DFT results

We ran B2GP-PLYP-D3(BJ)//ωB97X-D3(BJ) on gas-phase CrOBr fragmenting into CrO and atomic bromine (remark: not checked against measurements; spin-contaminated) and found that its BDE at 0 K is 3.82 eV.

We ran r²SCAN+rVV10 on wurtzite ZnO with Mg on 50% of the cation sites ((0001) film at -2% biaxial strain, one quasi-random Zn24Mg24O48 cell) and found that its Bader charge of Zn (average) is 1.27 e, its Bader charge of Mg (average) is 1.73 e and its Bader charge of O (average) is -1.50 e.

We ran r²SCAN on an O atom (bonded to 4 In; 3.88 Å from the defect) at an O vacancy holding one H (charge -1; as H on metal; the missing O was bonded to 2 In and 2 Ga; nearest metals Ga at 2.0 Å, In at 2.1 Å, In at 2.2 Å, Ga at 2.2 Å and In at 3.5 Å) in amorphous In-Ga-Zn oxide (In:Ga:Zn = 3:2:1) (remark: such values missed their lab check; a learned potential made the glass; metals trap two of the electrons, and in HSE06 such forms are almost never as stable as charge +1) and found that its ¹⁷O NMR quadrupolar coupling parameter C_Q is 1.65 MHz and its quadrupole asymmetry parameter η is 0.58.

We ran r²SCAN-D4//ωB97X-D3(BJ) on the gas-phase dissociative electron attachment e⁻ + InMe2(OH2) → InMe(OH2) + CH3⁻ (remark: not checked against measurements) and found that its 0 K thermochemical limit for the reaction is 1.26 eV.

When RuCp2 adsorbed on a free monolayer of WS2 (undissociated, 0.72 molecules/nm²) is calculated with RPBE-D3//r²SCAN+rVV10 (remark: not checked against measurements), the adsorption energy, defined as E(adsorbate/surface) − E(surface) − E(free adsorbate) is -0.48 eV.

When the etch step (*O)3SiF + HCOOH(g) → (*O)2SiF(OCHO) + *OH (HCOOH breaking the Si-O back bond) on a-SiO2 with 4.1 surface OH sites per nm² (cleavage of the 1.63 Å bond of the Si initially coordinated by F at 1.59 Å and O at 1.60, 1.61 and 1.63 Å, cell area 1.45 nm²) is calculated with r²SCAN+rVV10 (remark: one patch of a glass that a learned potential made; one site of one small amorphous model; the reference surface relaxed to a lower form; the surface is metastable, as it has a lower form), the Si-O distance at the transition state (a bond that the reaction forms) is 1.72 Å, the O-H distance at the transition state (a bond that the reaction forms) is 1.05 Å, the scissile O–H bond length in the transition structure is 1.40 Å and the scissile Si–O bond length in the transition structure is 2.10 Å.

When antipolar orthorhombic (Pbca) HfO2 with W on 12.5% of the cation sites and charge-compensating vacancies on 6.25% of the cation sites (no applied stress, one SQS realization with cell contents Hf26W4O64) is calculated with r²SCAN (remark: not checked against measurements), the ΔE vs. Pca2_1 is 13.5 meV per formula unit.

When the reaction In(py)* + 3 F* → In vacancy + InF3(py)(g) (py = pyridine) at a top In atom (originally bonded to 3 O and 3 F) on fluorinated (111) surface of cubic bixbyite In2O3, 3.4 F atoms/nm² (1.78 nm^2 surface supercell) is calculated with RPBE//r²SCAN+rVV10 (remark: not checked against measurements; a state may be metastable), the E_des(etch product) is 2.43 eV.

We ran r²SCAN with half a core hole on an O atom (neighbours Ga at 1.84 Å (which has 3 O), Zn at 1.94 Å (4 O), Zn at 1.95 Å (4 O), Zn at 2.36 Å (5 O); 3.33 Å from the defect) at an O vacancy (charge 0; the missing O was bonded to 2 Ga and 3 Zn; nearest metals Zn at 1.7 Å, Ga at 1.7 Å, Ga at 2.3 Å, Zn at 2.4 Å and Zn at 2.5 Å) in low-density a-InGaZnO4 (ρ = 5.53 g/cm³) (broadening width 1 eV, energies corrected to reproduce the experimental peak in ZnO) (remark: not checked against measurements; a learned potential made the glass) and found that its peak absorption cross section at the oxygen K edge (1st peak out of 3) is 1.20 Mb, its O K-edge XAS peak cross-section (peak 2 of 3) is 0.96 Mb and its oxygen K-edge X-ray absorption cross section at peak 3 of 3 is 0.49 Mb.

When the gas-phase reaction IrH(PF3)4 → IrH(PF3)3 + PF3 is calculated with ωB97M-V//PBE0-D3(BJ) (remark: not checked against measurements), the Δ_rH(298 K) is 168.7 kJ/mol.

We ran r²SCAN+rVV10 on 5-layer WSe2 with AbA BcB AbA BcB AbA stacking (stacking sequence read from the bottom up, capital letters denote anions) (remark: not checked against measurements) and found that its conduction band edge at a fraction 0.56 of the path from Γ to K with respect to the vacuum level above the slab is -3.786 eV, its CBM weight on layer 1 from the bottom is 9 %, its CBM weight on layer 2 from the bottom is 22 %, its CBM weight on layer 3 from the bottom is 37 %, its CBM weight on layer 4 from the bottom is 22 % and its CBM weight on layer 5 from the bottom is 9 %.

When the reaction Hthd → C11H19O2* + H* (in which further bonds part too; Hthd = 2,2,6,6-tetramethyl-3,5-heptanedione (enol)) on bare (110) face of tungsten (simulation cell cross-section 1.48 nm²) is calculated with rev-vdW-DF2//r²SCAN+rVV10 (remark: r2SCAN+rVV10 missed its lab check on barriers), the reaction barrier from the adsorbed state is 0.57 eV and the E_TS − E(separated reactants) is -2.11 eV.

We ran rev-vdW-DF2 on an ordered monolayer of the sulfonic acid C6H6O3S (R-SO3H → RSO3* + H*, R = phenyl, H* on a surface anion) on anatase-type TiO2 with a clean exposed (101) plane (Γ = 2.58 molecules nm⁻², 1/cell) (remark: not checked against measurements) and found that its ΔE_rxn per molecule (vs uncoated surface + gas, negative if favourable) is -1.97 eV and its monolayer formation energy per unit area from the uncoated surface and the gas (negative if favourable) is -5.1 eV/nm².

We ran r²SCAN ΔSCF on an O atom (neighbours Zn at 1.95 Å (which has 3 O), Zn at 1.95 Å (4 O), In at 2.17 Å (5 O), In at 2.29 Å (5 O); 3.07 Å from the defect) at an O vacancy holding one H (charge +1; as H on metal; the missing O was bonded to 4 Zn; nearest metals Zn at 1.9 Å, Zn at 2.1 Å, Zn at 2.4 Å, Zn at 2.8 Å and Zn at 2.9 Å) in amorphous In-Ga-Zn-O (In:Ga:Zn = 1:1:4) (remark: not checked against measurements; a learned potential made the glass; without the cell's charged background, about 0.2 eV higher per unit of positive charge) and found that its O 1s XPS binding energy shift vs. the mean over O atoms in the defect-free film is 0.74 eV.

When the production of NH2⁻ plus SnF2 by dissociative attachment of a free electron to vapor-phase SnF2(NH2) is calculated with r²SCAN-D4//ωB97X-D3(BJ) (remark: not checked against measurements), the 0 K thermochemical limit for the reaction is 0.59 eV.

We ran r²SCAN+rVV10//rev-vdW-DF2 on the reaction Mo(Cp)* → Mo* + (Cp)* on Mo(111) (remark: the same calculation in rev-vdW-DF2 missed its lab check; DFT didn't follow the whole path) and found that its energy barrier for the surface reaction from the adsorbed initial state is 1.23 eV.